Sc2TaVAl2As2 (space group Pm), 1 + 1 superlattice by DFT (PBE) => V/N 17.2 Å3/atom
GaAlBi2 (space group P3m1) by PET-OMat-S (machine-learned potential) => V/N 33.8 Å3/atom
RbKNb2O6 (space group P4mm), 1 + 1 superlattice by MACE-MPA-0 (machine-learned potential) => bulk elastic modulus 42 GPa
Sr2N (space group R-3m) by r²SCAN+D3(BJ) (remark: doubtful: it includes the strain energy of another functional's geometry) => E_f -0.75 eV/atom
NaLiTaNbO6 (space group R3), 1 + 1 superlattice by DFT (r2SCAN) => calculated energy band gap 3.77 eV
CuAu-ordered GaP0.5As0.5 by DFT-LDA => effective mass of electrons 0.07 mₑ
NiClBr, two-dimensional crystal, two layers, turned 180°, Cl over Br by PBE+D3(BJ) => maximum local spin moment 1.442 μB, bilayer binding energy 0.169 J m⁻²
Bi2AlRuO6 (space group R3), 1 + 1 superlattice by MACE-MPA-0 (machine-learned potential) => modulus of rigidity (Hill average) 40.15 GPa, E_VRH 107.0 GPa, maximum zone-centre phonon frequency ω_max of the modelled cell 575.2 1/cm, isotropic Poisson ratio (VRH) 0.333, v_L (polycrystal) 4.286 km s⁻¹, polycrystalline shear wave velocity 2.146 km s⁻¹
MoSeTe, two-dimensional crystal, two layers, parallel, Te over Se by vdW-DF => calculated energy band gap 0.34 eV
HfVO4 (space group Cmmm), 1 + 1 superlattice by DFT (r2SCAN) => net magnetization 0.17 Bohr magnetons per atom
ordered RhSi0.5Ge0.5 (space group P21/c), 2 + 2 superlattice by DFT (r2SCAN) => E_f -0.71 eV/atom
ZrS2, sheet by SCAN => ionisation energy 6.76 eV